PET-MAD-S 1.6 (machine-learned potential) gives a (100)-oriented tetragonal ordered CdS$_{0.8}$Se$_{0.2}$ surface [#82] (18.6 Å thick film) a surface energy γ of 0.77 J m⁻².
vdW-DF3-opt1 predicts that a (101)-oriented tetragonal ZrMg surface [#129] (8.7 Å thick film) (remark: doubtful: it includes the strain energy of another functional's geometry) has a surface energy γ of 1.38 J m⁻².
PET-OMat-S (machine-learned potential) gives a (100)-oriented tetragonal NiCoMn$_{2}$ surface [#119] (7.0 Å thick film) a surface energy γ of 2.45 J m⁻².
DFT-HSE06 gives the (100) surface of YRh2Zn2 [P4/mbm] (18.0 Å film) (remark: doubtful: it includes the strain energy of another functional's geometry) a surface energy γ of 1.74 J m⁻².
DFT-r2SCAN gives a (110)-oriented orthorhombic KRbS surface [#62] (10.6 Å thick film) a surface energy γ of 0.34 J m⁻².
EAM (force field) predicts that the (100) surface of Co3NiCu3 [I4mm] (3.7 Å film) has a surface energy γ of 2.04 J m⁻².
PET-OMat-S (machine-learned potential) gives a (100)-oriented tetragonal Mn$_{4}$CaGe$_{6}$ surface [#121] (9.5 Å thick film) a surface energy γ of 1.23 J m⁻².
DFT-HSE06 predicts that the (110) surface of Cr3Pd2 [I4/mmm] (3.9 Å film) (remark: doubtful: it includes the strain energy of another functional's geometry) has a surface energy γ of 1.88 J m⁻².